DFT (r2SCAN) gives ordered La2PtSi0.5Ge2.5 in Fmm2, orthorhombic a mean distance from Si to its 3 nearest neighbours of 2.430 Å.
DFT (r2SCAN) gives La4Pt2Si5Ge in Fmm2 a mean distance from Si to its 3 nearest neighbours of 2.421 Å.